Simulation summary

SiC in P3m1, -2.4% biaxial strain in the (10-10) plane by PBEsol => static relative permittivity 10; vs lab value: unstrained SiC (α, hexagonal, P63mc): static permittivity 10.2 (at 1 MHz)